First-principles data

When cubic AlNb6Pt (Pm-3, #200) is calculated with GGA-PBEsol, the energy of formation is -0.33 eV per atom.

We ran GGA-PBEsol on monoclinic NbRb3SSeTe2 (Cm, #8) and found that its energy of formation is -0.95 eV per atom.

We ran DFT-LDA on tetragonal Br4InK3 (I4/mmm, #139) (remark: doubtful: it includes the strain energy of another functional's geometry) and found that its energy of formation is -1.75 eV per atom.

We ran GGA-PBEsol on orthorhombic F3HN4Zn8 (C222, #21) (remark: doubtful: it relaxed to a cell whose proportions differ from the given one's by over 8%) and found that its energy of formation is -0.56 eV per atom.

When tetragonal ordered BaPbHf1.5Zr0.5O6 (P-4m2, #115) is calculated with r2SCAN meta-GGA, the energy of formation is -3.17 eV per atom.

When tetragonal As4CdGaInSi (I-4, #82) is calculated with WC, the energy of formation is -0.17 eV per atom.

When orthorhombic ordered SrNi2Mg1.5Zn1.5 (Cmmm, #65) is calculated with PET-OMat-S (machine-learned potential), the energy of formation is -0.15 eV per atom.

When parkerite-type Bi2Rh3Se2 is calculated with optB86b-vdW (remark: doubtful: it includes the strain energy of another functional's geometry), the energy of formation is -0.32 eV per atom.

We ran vdW-DF2 on La5Sn2Ge (Pbam) (remark: doubtful: it includes the strain energy of another functional's geometry) and found that its energy of formation is -0.61 eV per atom.

We ran SevenNet-0 (machine-learned potential) on orthorhombic Ir3Ni3Zr2 (Pmmm, #47) and found that its energy of formation is -0.51 eV per atom.

When triclinic CsGeS5Ta (P-1, #2) is calculated with r2SCAN meta-GGA, the energy of formation is -1.05 eV per atom.

When tetragonal AgHfTa (P4/nmm, #129) is calculated with r2SCAN meta-GGA, the energy of formation is -0.04 eV per atom.

When BaCa2Br6 (P-31m) is calculated with r2SCAN+D3(BJ)+SOC (remark: doubtful: it includes the strain energy of another functional's geometry), the energy of formation is -2.55 eV per atom.

We ran GGA-PBEsol on Ti3NbMo2Al4 (P1) and found that its energy of formation is -0.27 eV per atom.

When hexagonal Pd2SiY (P6_3/mmc, #194) is calculated with GGA-PBEsol, the energy of formation is -0.93 eV per atom.

When tetragonal Cl5Cs2Tl (I4mm, #107) is calculated with PET-OMAD-S+D3(BJ) (machine-learned potential), the energy of formation is -1.53 eV per atom.